Simulation summary

Compound	System	Theory	Remark	Result
α-cristobalite SiO2(101) with 4.9 single silanols per nm²	reaction O-Ti(OEt)3* + H → O-Ti(OEt)2* + EtOH (ligand's removal by a hydrogen atom; following O-H* + Ti(OEt)4 → O-Ti(OEt)3* + EtOH; the grafted Ti is bonded to one O of the surface), 1.63 nm² cell	HSE06-D3(BJ)//r2SCAN+rVV10	not checked against measurements	reactant adsorption energy (negative if bound) 0.01 eV; energy of reaction ΔEr (reactants and products both separated) -0.50 eV; energy change on going from infinitely separated reactants to surface-bound products, before any desorb -1.20 eV; gaseous product desorption energy 0.70 eV
β-Si₃N₄(0001) with 6.0 Si-H and 6.0 NH per nm²	etch step (*N)2(*NH)SiH + H2O(g) → (*N)2SiH(OH)···*NH2 (H2O adding across the Si-N back bond (to *NH)), 1.50 nm² cell	HSE06-D3(BJ)//r2SCAN+rVV10 with a CCSD(T) cluster correction	not checked against measurements	reactant adsorption energy (negative if bound) -0.36 eV; reaction energy from separated reactants to product 0.60 eV